Computed values

ωB97X-D3(BJ) predicts that the transition state for conversion of SiH(CH3)3 and CH3CH2OH into Si(CH3)3(OCH2CH3) and H2 by homogeneous vapor-phase protonolysis (singlet pathway) has an absolute frequency of the imaginary mode of 884 cm-1, an internuclear distance R(Si–H) of the additional bond between the two reactant fragments of 1.98 Å, a MBO of the extra Si–H bond between the two reactants of 0.16 and a total Hirshfeld charge of the reactant 1 fragment of -0.12 e. DFT (r2SCAN) predicts that P on the Mo site at the tetragonal MoSi2(110)/O-terminated α-quartz SiO2(0001) coincidence interface (one solute per 1.59 nm² of interface, lattice-matched at 9:7 surface cells with a 19° twist, mismatch strain of 4.4% and 4% taken up by SiO2) (remark: this method missed its lab check; an idealized interface, with no sites tried inside the SiO2; the partner has distorted; the conductor would break within itself first; the fracture surfaces are metastable; the bare oxygen-rich face may have a lower form) has a Rice-Wang embrittlement energy per solute atom, signed negative for embrittlers and positive for cohesion enhancers, solute ending up on the MoSi2 fracture surface of -0.88 eV and a change in work of separation per unit area, solute on the MoSi2 fracture surface of -0.09 J/m2. HISS predicts that a regular O atom near the interface of SiO2 on Si0.75Ge0.25(001) strained to Si (0.5 Å into the amorphous SiO2 from interface 2, total charge +1, reaction: H in a bond of the channel → H on the interface's O) (remark: one path at one site in one model; an end point may not be fully relaxed; more than one step, with one saddle converged; the reactants have a lower arrangement; not checked against measurements) has a forward barrier height of 1.50 eV. HISS predicts that Mg on Hf's site next to Ti on Hf's site in monoclinic HfO2 (P21/c) (net spin 0 μB at charge 0 and 1 μB at charge -1, in a metastable form at charge -1) (remark: one charge is never the lowest (negative U); such values missed their lab check) has a vertical emission energy for recombination of a conduction band electron with the defect in charge state 0 of 1.40 eV and a vertical photoionization energy for electron emission from charge state -1 of 3.89 eV.